First-principles data

ordered Hf0.5Zr0.5AsS (Imm2) was studied in HISS, where its theoretical band gap equals 0.00 eV. Within DFT-PBEsol, MnAgZn(110) surface (P4/nmm) (slab thickness = 5.9 Å) is found to have a theoretical band gap of 0.00 eV. SrSnTeO6(11-20) surface (P312) (slab thickness = 10.7 Å) was studied in DFT-HSE06, where its theoretical band gap equals 3.52 eV. Hf2Zr3C2N3 (I4/mmm) was studied in DFT-HSE06, where its theoretical band gap equals 0.00 eV.